Computed values

gas-phase reaction NiHBr → Ni + HBr; transition-state theory on CCSD(T)//PBE0-D3(BJ) (remark: not checked against measurements; the saddle lies below the separated products; a ground state's spin is unsure; the program warned about an electronic state); log10 k_uni (s⁻¹) in the high-pressure limit at 200 °C: -6.5; log10 k_uni (s⁻¹) in the high-pressure limit at 300 °C: -3.1; log10 k_uni (s⁻¹) in the high-pressure limit at 400 °C: -0.6
gas-phase reaction Y(NMe2)3 → YH(NMe2)2 + MeN=CH2; transition-state theory on PBE0-D3(BJ) (remark: not checked against measurements; the saddle lies below the separated products); log10 k_uni (s⁻¹) in the high-pressure limit at 200 °C: -2.6; log10 k_uni (s⁻¹) in the high-pressure limit at 300 °C: 1.3